Crystal & Symmetry & Case & Method & Calculated VBM–CBM gap [eV] \\
\hline
MoRh$_8$W$_3$ & Cm, no. 8 & Imm2-ordered & HSE & 0.00 \\
C3H9ClSi & P21/m & +5.4% shear strain between [001] and [010] & r2SCAN+D3(BJ) & 6.47 \\
corundum-type Mg4Ta2O9 & P-3c1 & P-3c1 order with 50% unlike pairs & HSE06@PBE & 6.18 \\
L10 PtV & - & - & PBEsol+DMFT & 0.00 \\